Computed values

## Ga₆NiMg₂ in #12
DFT (r2SCAN) results
hyperbolic bandwidth: 0.00 eV
mean interband ε″ (800–2500 nm): 59

## Ba2PdAg2 in C2/m
DFT (r2SCAN) results
hyperbolic bandwidth: 0.00 eV
mean interband ε″ (800–2500 nm): 20

## AuAgSr in #62
DFT (r2SCAN) results
hyperbolic bandwidth: 0.00 eV
mean interband ε″ (800–2500 nm): 25

## Ga₆In₂Mg in #191
DFT (r2SCAN) results
hyperbolic bandwidth: 0.00 eV
mean interband ε″ (800–2500 nm): 77

## CaSc3Pd4 in P4/mmm
DFT (r2SCAN) results
hyperbolic bandwidth: 0.00 eV
mean interband ε″ (800–2500 nm): 27

## Bi₂Mg in #139
r2SCAN+rVV10 results
hyperbolic bandwidth: 0.00 eV
mean interband ε″ (800–2500 nm): 22

## Y6Ir2In in Immm
DFT (r2SCAN) results
hyperbolic bandwidth: 0.00 eV
mean interband ε″ (800–2500 nm): 35

## CuNi₃Y₂Si₄ in #115
DFT (r2SCAN) results
hyperbolic bandwidth: 0.00 eV
mean interband ε″ (800–2500 nm): 27

## Zr₆GaN₄ in #63
DFT (r2SCAN) results
hyperbolic bandwidth: 0.00 eV
mean interband ε″ (800–2500 nm): 39

## FeTaZr₂ in #99
DFT (r2SCAN) results
hyperbolic bandwidth: 0.00 eV
mean interband ε″ (800–2500 nm): 57

## MgNi2In2 in Pmmn
DFT (r2SCAN) results
hyperbolic bandwidth: 0.00 eV
mean interband ε″ (800–2500 nm): 24

## ZnMg₂Ca₃ in #123
DFT (r2SCAN) results
hyperbolic bandwidth: 0.00 eV
mean interband ε″ (800–2500 nm): 11